Si30B8O72 glass (a borosilicate with cation ratio B:Si = 4:15), reaction B-O + H2O → B-OH + H-O of one molecule with one B-O bond, for one 1.37 Å B–O bond chosen for a low-energy transition state, attacked B bonded to 3 O, leaving O bonded to 1 B and 1 Si with a bond angle of 124° / r²SCAN+rVV10 (remark: this method missed its lab check on reaction energies; the glass is a bond-switching model) / reaction energy (from the free gas and the empty glass, negative if favourable): -0.68 eV
Ru(C2H5)Cp(CO)2 adsorbed on Ru(0001) precovered with 5.0 C2H5 per nm², 1.59 nm² cell / r²SCAN+rVV10//rev-vdW-DF2 (remark: the same calculation in rev-vdW-DF2 missed its lab check on clean surfaces; the layer rearranges into a higher form than its reference, and a lower one may exist; the search may have missed a lower arrangement of the layer; it binds differently on the clean surface) / change in adsorption energy from the clean surface (positive if weaker): 1.70 eV
an isolated pair of neutral Mg atoms, lowest electronic state found, head-on collision, by centre-of-mass energy / scalar-relativistic ωB97M-V (remark: not checked against measurements) / distance of closest approach (at 1000 eV): 0.346 Å / distance of closest approach (at 3000 eV): 0.2116 Å
monoclinic HfO2(010) between TiN(001) electrodes with 3.7 more O per nm², added O atom (bonded to 5 Ti at 2.05 to 2.29 Å; 2.3 Å into the electrode from the electrode's outer plane) at interstitial O (2.3 Å into the electrode from the electrode's outer plane) in a stack / DFT (r2SCAN) (remark: one small model of the interface; includes a wider rearrangement of the stack; atoms move off their sites) / Bader charge of O (ground state): -1.39 e
HF/hydroxylated β-Ga2O3(010) (HF coverage 4.4 nm⁻², initial terminal OH 5.8 nm⁻², initial bridging OH 5.8 nm⁻²), removal of one surface atom as GaF3(g), 1.37 nm² surface cell / HSE06//r²SCAN+rVV10 (remark: not checked against measurements; an upper bound) / removal energy (at the easiest site found, with any ligands taken from the surface): 5.22 eV
F/C49-TiSi2(021) (atomic adlayer, Si-terminated substrate, a < c < b), surface cell area 1.36 nm² / rev-vdW-DF2 (remark: not checked against measurements; the surface itself rearranges; lies above a mixture of thinner and denser layers in rev-vdW-DF2; may be far too high, as forms that rebuild the surface were set aside) / mean formation energy per adsorbate (14.7 per nm², against F2(g)): -3.93 eV
amorphous InGaZnO4, O atom (neighbours Zn at 1.98 Å (which has 4 O), In at 2.08 Å (5 O), In at 2.13 Å (4 O), Ga at 2.32 Å (4 O); 2.23 Å from the defect) at an O vacancy (charge 0; the missing O was bonded to 1 In, 2 Ga and 1 Zn; nearest metals Ga at 1.5 Å, Ga at 1.7 Å, Zn at 2.2 Å, In at 2.4 Å and Ga at 3.5 Å), 1 eV broadening, energy scale calibrated to ZnO's measured peak / r²SCAN with half a core hole (remark: such values missed their lab check; a learned potential made the glass) / onset of the O K-edge absorption (where the cross-section reaches 0.25 Mb): 531.11 eV / centroid of the O K-edge absorption (over 528 to 548 eV): 538.25 eV / peak energy of the O K-edge absorption (1st of 4 peaks): 533.1 eV / peak energy of the O K-edge absorption (2nd of 4 peaks): 535.4 eV / peak energy of the O K-edge absorption (3rd of 4 peaks): 537.1 eV / peak energy of the O K-edge absorption (4th of 4 peaks): 540.5 eV
Mo-site In in free-standing 2H-MoTe2 single layer / hybrid DFT (HSE06) (remark: a lower bound, as the guest's own compounds aren't counted; not checked against measurements) / formation energy when neutral (Mo-rich, with In from solid In): 3.18 eV / formation energy when neutral (Te-rich, with In from solid In): 2.18 eV
BH2I(ads) → BH2(ads) + I(ads) on the Mo(321) surface / rev-vdW-DF2 (remark: not checked against measurements) / reaction energy (each species adsorbed separately): -1.37 eV
an O vacancy near the interface of amorphous HfO2 on amorphous InGaZnO4, 3.3 Å into the amorphous HfO2 from interface 2, at a site bonded to 4 Hf / HISS (remark: one site in one model; shallow levels aren't counted; a lower structure may be missing) / stable charge across the gap of amorphous InGaZnO4: 2 e
antipolar o-ZrO2 (011) film (Pbca, freestanding, 5 cation layers thick), indexing cell: 10.1 × 5.3 × 5.1 Å, adsorbates: none / r²SCAN+rVV10 (remark: not checked against measurements; the k-mesh can miss a band edge) / electron affinity (from the bulk band edge, mean of both faces): 2.46 eV
β-silicon nitride, osmium-for-silicon substitution, net magnetization 2 μB (q = -4), 1 μB (q = -5), metastable geometry for q = -5 / hybrid DFT (HSE06) (remark: one charge is never the lowest (negative U); the spin is unsure; an unsure charge correction; such values missed their lab check) / relaxation energy (charge -4, from the geometry of charge -5): 0.90 eV / Huang Rhys factor (charge -4, from the geometry of charge -5): 29 / effective phonon energy (charge -4, along the -4/-5 configuration coordinate): 26 meV / relaxation energy (charge -5, from the geometry of charge -4): 1.14 eV / Huang Rhys factor (charge -5, from the geometry of charge -4): 34 / effective phonon energy (charge -5, along the -4/-5 configuration coordinate): 29 meV
α-cristobalite SiO2(101) with 4.9 single silanols per nm², band of the torsion of OH bonded to Si (one mode per cell) at the reacting site after the step O-H* + Si(nPr)(OMe)3 → O-Si(nPr)(OMe)2* + MeOH, 1.6 nm² cell / DFT-PBEsol (remark: not checked against measurements; the product may have lower forms) / infrared intensity (per cell, field normal to the surface): 7.5 km/mol
perovskite-type CaHfO3, (110) epilayer, +2% equibiaxial strain, Pnma, pseudocubic axes chosen so that a ≤ b / PBEsol on r²SCAN+rVV10 geometries (remark: this method missed its lab check) / optical permittivity along a: 4.45 / optical permittivity along b: 4.45 / optical permittivity along c: 4.42
a free-standing (100) film of 8 cation layers cut from rock salt (Fm-3m) MgO, 2×2 cell, with 1 × (3 O replaced by 2 N) on each face per 35 Å² cell / r²SCAN+rVV10 (remark: not checked against measurements) / mean bond length in cation layer 1 (counted from the surface, mean of both faces): 2.058 Å / mean bond length in cation layer 2 (counted from the surface, mean of both faces): 2.098 Å / mean bond length in cation layer 3 (counted from the surface, mean of both faces): 2.097 Å / mean bond length in cation layer 4 (counted from the surface, mean of both faces): 2.093 Å
the gas-phase ion-pair formation e⁻ + CF3COMe → CF3⁻ + CH3CO⁺ + e⁻, parent molecule: 1,1,1-trifluoroacetone / PBE0-D3(BJ)//ωB97X-D3(BJ) (remark: not checked against measurements) / thermochemical threshold energy at 0 K: 9.00 eV
Mo solute at the Ru(0001)∥BLG coincidence-lattice interface, one solute atom in 0.82 nm², cells matched 13:16 at the surfaces, in-plane twist 13.9°, graphene strains -1% and -1% / RPBE+D4 (remark: the same calculation in r2SCAN missed its lab check; an idealized interface, with no sites tried inside the graphene) / Rice-Wang change in the work of separation per solute atom (negative if embrittling) (solute on the Ru fracture surface): 0.06 eV
clean TiN(100), C atom (bonded to 2 H and C, and to Ti of the surface; one of 2 alike) of intact adsorbed C2H4, surface coverage 0.86 nm⁻² / RPBE ΔSCF on r²SCAN+rVV10 geometries (remark: its lab check passed, but had no case like this) / core-level C 1s binding energy (from the Fermi level, calibrated to one measured line): 284.59 eV
the gas-phase dissociative ionization e⁻ + RuI(CO)4 → RuI(CO)3⁺ + CO + 2 e⁻ / B2GP-PLYP-D3(BJ)//ωB97X-D3(BJ) (remark: not checked against measurements) / thermochemical threshold energy at 0 K: 9.10 eV
In-Ga-Zn oxide (amorphous, 1:3:2 metal atomic ratio), Ga atom (bonded to 4 O; to 5 O without the defect; 2.34 Å from the defect) at interstitial H (charge -1; as a hydroxyl; nearest metals Ga at 2.3 Å, Zn at 2.6 Å, Ga at 2.7 Å, Zn at 2.9 Å and Zn at 3.3 Å) / HSE06 on r²SCAN geometries (remark: such values missed their lab check; a learned potential made the glass; metals trap two of the electrons, and in HSE06 such forms are almost never as stable as charge +1) / quadrupole coupling C_Q of ⁷¹Ga: 29.0 MHz
the 180° domain wall on (10-10) in wurtzite Ga0.750Y0.250N, the zigzag inversion boundary IDB*, one random arrangement of 216 sites / PBEsol on r²SCAN+rVV10 geometries (remark: not checked against measurements) / wall energy: 156 mJ/m² / mean barrier for the wall to move one step, held flat: 353 mJ/m²
layered hexagonal (held flat) Al0.67Sc0.33N with Gd on 2.08% of the cation sites, stress-free, one quasi-random Al31Sc16GdN48 cell / r²SCAN+rVV10 / volume per cation site: 22.12 Å³ / c/a ratio: 1.248
[Sn(H3SiO4)(OH)5]²⁻ dianion in the aqueous phase, octahedral, singlet, ligand bound by 1 O, protonated at O ×3; ligand, in any protonation state: silicate / B3LYP-D4/C-PCM with no outer waters / bond length from Sn to the ligand's O: 2.105 Å / shortest bond length from Sn to hydroxide: 2.070 Å / longest bond length from Sn to hydroxide: 2.118 Å
4H-silicon carbide, zinc-for-carbon substitution, 4H phase, h site of the C sublattice, +1 charge state, spin moment 3 μB, excluding scattering by free carriers, isotropic average / r²SCAN + T-matrix and Boltzmann transport (remark: this method missed its lab check on dopants that give free carriers; the defect's scattering is probably a little low; leaves out scattering by the defect's spin or reorientation) / lattice thermal conductivity at 300 K (1e17 defects/cm³): 424 W/(m K) / lattice thermal conductivity at 300 K (1e18 defects/cm³): 397 W/(m K) / lattice thermal conductivity at 300 K (1e19 defects/cm³): 316 W/(m K) / lattice thermal conductivity at 300 K (1e20 defects/cm³): 170 W/(m K)